Within r2SCAN+rVV10, C12H11CdN9O3 (C2) is found to have a ΔE_hull of 258 meV/atom, an E_coh per atom of 4.88 eV per atom and a crystal density of 1.85 g cm⁻³.
Within hybrid DFT (HSE06), C8H6N2O4 (C222_1) is found to have a calculated smallest direct band-gap energy Eg,dir of 3.62 eV and a calculated energy gap including spin-orbit interaction of 3.37 eV.
Within r2SCAN+U, copper niobate (C2/m) is found to have a total magnetic moment per atom of 0.00 μB per atom.
ZrAlSi (Cmcm) was studied in DFT (r2SCAN), where its mean Bader effective charge QB of Zr equals 1.34 e, its mean Bader effective charge QB of Al equals 1.12 e and its mean Bader effective charge QB of Si equals -2.47 e.